compound & case & theory & remark & shift in the O K-edge absorption threshold with respect to the same atom without the defect [eV] & O K-edge absorption centroid shift relative to the same atom without the defect [eV] \\
\hline
amorphous InGaZnO4 of low density (5.53 g/cm³) & O atom (of a hydroxyl; neighbours In at 2.15 Å (which has 6 O), In at 2.19 Å (6 O), In at 2.48 Å (6 O); H at 0.964 Å; 0.96 Å from the defect) at interstitial H (charge +1; as a hydroxyl; nearest metals In at 2.6 Å, Zn at 2.7 Å, In at 2.8 Å, Ga at 3.0 Å and In at 3.1 Å) & LAK with a full core hole on r2SCAN geometries & such values missed their lab check; a learned potential made the glass & 1.48 & 1.17 \\